At the r2SCAN with HSE06's shift level, amorphous ZnO–Ga$_2$O$_3$ (80.2 mol% ZnO, 19.8 mol% Ga$_2$O$_3$) (remark: a learned potential made the glass) shows a refractive index at 633 nm of 1.992.